| Compound | Space group | Functional | Result |
|---|---|---|---|
| Pt₁₄VTi | P4/mmm, no. 123 | r2SCAN | Pt–Pt nearest-neighbor distance 2.72 Å; dNN(V–Pt) 2.72 Å; dNN(Ti–Pt) 2.73 Å |
| Al₃V₁₃ | Amm2, no. 38 | r2SCAN | V–V nearest-neighbor distance 2.53 Å; dNN(V–Al) 2.61 Å |
| Ga₇Sr₂Si | P-4m2, no. 115 | r2SCAN | Ga–Ga nearest-neighbor distance 2.52 Å; dNN(Ga–Si) 2.60 Å; dNN(Sr–Ga) 3.40 Å |
| V6O7F5 | P1 | r2SCAN+U | dNN(V–O) 1.84 Å; dNN(V–F) 1.94 Å |
| NaBaPuCl6 | P-31c | r2SCAN+rVV10 | dNN(Pu–Cl) 2.72 Å; dNN(Na–Cl) 2.76 Å; dNN(Ba–Cl) 3.07 Å |
| PbBi₆O₂₀P₄ | P-1, no. 2 | r2SCAN | dNN(P–O) 1.54 Å; dNN(Bi–O) 2.12 Å; dNN(Pb–O) 2.56 Å |
| AlMoZr | Amm2, no. 38 | r2SCAN | Mo–Mo nearest-neighbor distance 2.57 Å; Al–Al nearest-neighbor distance 2.59 Å; dNN(Mo–Al) 2.60 Å; dNN(Zr–Al) 3.06 Å |
| Pu₃K₄RbO₁₂ | I4/m, no. 87 | r2SCAN+U | dNN(Pu–O) 1.81 Å; dNN(Rb–O) 2.57 Å; dNN(K–O) 2.84 Å |
| TiMn₇Ca₇SrO₂₃ | P1, no. 1 | r2SCAN+U | dNN(Ti–O) 1.74 Å; dNN(Mn–O) 1.90 Å; dNN(Ca–O) 2.30 Å; dNN(Sr–O) 2.42 Å |
| U₃CdTl₄O₁₂ | Im-3m, no. 229 | r2SCAN | dNN(U–O) 1.96 Å; dNN(Cd–O) 2.36 Å; dNN(Tl–O) 3.05 Å |
| PdAu2F8 | C2/m | r2SCAN+rVV10 | dNN(Pd–F) 1.93 Å; dNN(Au–F) 2.03 Å |
| CaPdO3 | Imma | r2SCAN | dNN(Pd–O) 2.00 Å; dNN(Ca–O) 2.26 Å |
| CuTl₂Cl₃F | Cmmm, no. 65 | r2SCAN | dNN(Cu–F) 1.94 Å; dNN(Cu–Cl) 2.31 Å; dNN(Tl–Cl) 3.05 Å |
| Eu6In2NH | Fm-3m | r2SCAN+rVV10 | dNN(Eu–N) 2.45 Å; dNN(Eu–H) 2.61 Å; dNN(Eu–In) 3.58 Å |
| Cu₂AgF₆ | P2₁/c, no. 14 | r2SCAN+U | dNN(Cu–F) 1.91 Å; dNN(Ag–F) 2.08 Å |
| Zn₉Pt₂La | I4₁/amd, no. 141 | r2SCAN | dNN(Pt–Zn) 2.59 Å; dNN(La–Zn) 3.31 Å |
| Ga₂Zn₂Mg₂La | R-3m, no. 166 | r2SCAN | dNN(Zn–Ga) 2.54 Å; dNN(Mg–Zn) 2.89 Å; dNN(La–Ga) 3.30 Å |
| Y₃AsP₂ | P-3m1, no. 164 | r2SCAN | dNN(Y–P) 2.85 Å; dNN(Y–As) 2.90 Å |
| Pt₂ScY₂ | P4/mbm, no. 127 | r2SCAN | dNN(Sc–Pt) 2.86 Å; dNN(Y–Pt) 2.89 Å |
| BaSrIrSi | R3m | r2SCAN+rVV10 | dNN(Ir–Si) 2.41 Å; dNN(Sr–Si) 3.21 Å; dNN(Ba–Ir) 3.31 Å |
| Nb₆NaO₁₅F | Amm2, no. 38 | r2SCAN | dNN(Nb–O) 1.88 Å; dNN(Nb–F) 1.95 Å; dNN(Na–O) 2.52 Å |
| TiS₂ | I4/m, no. 87 | r2SCAN | dNN(Ti–S) 2.37 Å |
| Nb5B2Sb | I4/mcm | r2SCAN | B–B nearest-neighbor distance 2.21 Å; dNN(Nb–B) 2.42 Å; dNN(Nb–Sb) 2.79 Å |
| CaAlAsO | P63mc | r2SCAN | dNN(Al–O) 1.75 Å; dNN(Ca–O) 2.36 Å; dNN(Al–As) 2.44 Å |
| NpLaCaO₆ | P-31c, no. 163 | r2SCAN | dNN(Np–O) 2.01 Å; dNN(Ca–O) 2.32 Å; dNN(La–O) 2.46 Å |
| SrLa2Cu2O6 | I4/mmm | r2SCAN+U | dNN(Cu–O) 1.93 Å; dNN(La–O) 2.32 Å; dNN(Sr–O) 2.60 Å |
| Ag₆AsF₁₂ | R-3, no. 148 | r2SCAN | dNN(As–F) 1.75 Å; dNN(Ag–F) 2.19 Å |
| Cu₄PdMg | F-43m, no. 216 | r2SCAN | Cu–Cu nearest-neighbor distance 2.41 Å; dNN(Mg–Cu) 2.82 Å; dNN(Pd–Cu) 2.82 Å |
| VPbNaO₅ | C2/c, no. 15 | r2SCAN | dNN(V–O) 1.71 Å; dNN(Pb–O) 2.05 Å; dNN(Na–O) 2.26 Å |
| V₂MgO₄ | P-1, no. 2 | r2SCAN+U | dNN(V–O) 1.94 Å; dNN(Mg–O) 2.04 Å |
| C12H8CoN4 | C2/c | r2SCAN+rVV10 | dNN(C–H) 1.08 Å; dNN(C–N) 1.34 Å; C–C nearest-neighbor distance 1.39 Å; dNN(Co–N) 1.97 Å |
| MgNiZn | I4mm | r2SCAN | dNN(Ni–Zn) 2.45 Å; dNN(Mg–Ni) 2.66 Å |